MoO2Cl2 adsorbed on a full inhibitor layer of (dimethylamino)trimethylsilane (bound by SiMe3(NMe2) + H* → SiC3H9* + C2H7N; 2.5 per nm²), less one molecule per cell, on α-cristobalite SiO2(101) with 4.9 single silanols per nm² (1.63 nm² cell, gas at 10 Pa) was studied in transition-state theory on ωB97M-V//r²SCAN+rVV10 (remark: not checked against measurements; with estimated vibrations), where its base-10 logarithm of the equilibrium fractional coverage of the intact adsorbate at 400 °C, without reactions equals -8.5.